Task: estimate the HSE06 on r2SCAN geometries result for a Ga atom (bonded to 4 O; 3.74 Å from the defect) at an O vacancy holding one H (charge +1; as H on metal; the missing O was bonded to 1 Ga and 2 Zn; nearest metals Ga at 1.7 Å, Zn at 2.0 Å, Ga at 3.0 Å, Zn at 3.1 Å and Ga at 3.7 Å) in low-density amorphous InGaZnO4 (5.53 g/cm³) (remark: such values missed their lab check; a learned potential made the glass; the sign means little, as η is near 1).
Answer: ⁷¹Ga quadrupole coupling constant (C_Q) -13.1 MHz

Task: estimate the scalar-relativistic r2SCAN result for a single gas-phase pair of neutral He and Fe atoms (lowest electronic state found, spin-unrestricted).
Answer: ⟨S²⟩ value at R = 0.6 Å 2.01, ⟨S²⟩ value at R = 0.7 Å 1.00, ⟨S²⟩ value at R = 0.8 Å 2.02, ⟨S²⟩ value at R = 0.9 Å 2.06, ⟨S²⟩ value at R = 1 Å 2.16 and ⟨S²⟩ value at R = 1.1 Å 2.33

Q: What does harmonic transition-state theory on rev-vdW-DF2 give for the splitting of adsorbed SiH into hydrogen and silicon adatoms on the IrSi(011) face terminated by its silicon layer (axes chosen so that b < a < c) (remark: this method missed its lab check on barriers; no saddle, as the path falls straight to the products)?
A: The 200 °C forward rate constant, log10(k/s⁻¹) is 10.4, the 300 °C forward rate constant, log10(k/s⁻¹) is 10.8, the 400 °C forward rate constant, log10(k/s⁻¹) is 11.1 and the common logarithm of the rate constant of the back reaction in s⁻¹ per site, at 300 °C and unit coverages is 9.3.

Task: estimate the r2SCAN ΔSCF on r2SCAN+rVV10 geometries result for a Br atom (in Br3Hf; bonded to Hf, and to Hf of the surface; Br-Hf 2.66 Å, Br-surface Hf 2.87 Å) of the adsorbed product of the step O-H* + HfBr4 → O-HfBr3* + HBr on hydroxylated monoclinic HfO2(-111), with 2.3 terminal OH and 2.3 bridging OH per nm² (coverage 0.76 per nm²) (remark: not checked against measurements; the product may have lower forms).
Answer: Br 3d5/2 XPS chemical shift referenced to the Br atom bonded to Hf in the free HfBr4 molecule -2.09 eV, Br 3d5/2 CLS in the initial-state approximation, relative to Br bonded to Hf in isolated HfBr4 molecules -0.95 eV and Br 3d5/2 final-state shift (screening part only) vs. Hf-bonded Br in HfBr4(g) -1.14 eV

Task: estimate the rev-vdW-DF2 result for an adlayer of Al(CH3) on Al/Co-terminated CoAl(110) (0.91 nm² cell) (remark: a forced packing, past saturation).
Answer: electron work function at a surface coverage of 9.9 nm⁻² 4.12 eV

Q: What does CCSD(T)//ωB97X-D3(BJ) give for the gas-phase dissociative ionization e⁻ + SeMe2 → SeMe⁺ + CH3 + 2 e⁻ (remark: not checked against measurements)?
A: The thermodynamic energy threshold E_thr at 0 K is 11.48 eV.

Task: estimate the r2SCAN+rVV10 result for the band of the antisymmetric C-H stretch of CH3 bonded to Si (6 modes per cell) at the reacting site after the step Ge-H* + SiMe3(NMe2) → Ge-SiMe3* + HNMe2 on Ge(100)-(2×1), with one H on each dimer atom (1.3 nm² cell) (remark: the product may have lower forms).
Answer: intensity-weighted ⟨ν̃_harm⟩ 3093 1/cm, band position with Morse anharmonic correction 2965 1/cm and harmonic band position after H → D exchange 2287 1/cm

Q: What does scalar-relativistic r2SCAN give for a single gas-phase pair of neutral Ru and Hg atoms (lowest electronic state found, spin-unrestricted)?
A: The ⟨S²⟩ value at R = 2.6 Å is 6.02.